Computed values

We ran DFT (r2SCAN) on InZr2B2 (space group Cmmm, #65) and found that its volume is 15.4 Å³ per atom.

When C11H12F3NO2 (space group P21) is calculated with r2SCAN+rVV10, the distance to the next valence band is 0.00 eV.

When AuCoSr2N (space group P4/mmm, #123) is calculated with DFT (r2SCAN), the plasma frequency is 3.55 eV, the rms Fermi velocity is 4.87 ×10⁵ m/s and the resistivity times mean free path is 20.1 ×10⁻¹⁶ Ω m².

When Cu2AcPbF8 (space group I-4, #82) is calculated with r2SCAN+U, the calculated band gap is 0.00 eV.